At the DFT (LDA) level, orthorhombic Ca2Co4Si2GeSb (Amm2) (remark: doubtful: it includes the strain energy of another functional's geometry) shows a ΔE_mix vs. I4mm CaCo2SiGe and I4mm CaCo2SiSb of 10.75 meV atom⁻¹.